Calculated properties

- beta-Si3N4 in P63/m, interstitial Rh, charge -2, spin 1/2, about C3h symmetry, nucleus: Rh with 3 Si at 2.45 to 2.47 Å and 3 N at 2.55 to 2.58 Å, part of the defect and with the most spin: PBEsol on HSE06 geometries (remark: transition-metal guests' couplings missed their lab check; this charge is never the stable one; the orbital term is left out, and may be large) anisotropic ¹⁰³Rh hyperfine constant b (A∥ = a + 2b) 0.70 MHz